Compound & Space group & System & Theory & Mean phonon thermal conductivity at 300 K calculated with the r2SCAN functional [W/m-K] & Minimum over directions of the lattice thermal conductivity κ$_{l}$ at 300 K from r2SCAN Boltzmann transport [W/m-K] & κ$_{L}$,max/κ$_{L}$,min at 300 K (r2SCAN, BTE) & Mean ratio of phonon line width to phonon frequency at 300 K (DFT-BTE, r2SCAN) [%] & r2SCAN BTE coherent share of κ$_{lat}$ at 300 K [%] & experimental value \\
\hline
TiO$_{2}$-II & Pbcn & temperature: 300 & Boltzmann equation in r²SCAN & 7.6 & 5.44 & 1.68 & 2.7 & 10 & TiO2 (phase not stated): thermal conductivity 8.4 W/(m K) (300 K, not direction-resolved) \\